crystal & space group & system & theory & work function [eV] \\
\hline
tetragonal Al1 Ge1 Na1 & P4/nmm & (100)-oriented surface, 10.4 Å film & r2SCAN meta-GGA & 3.52 \\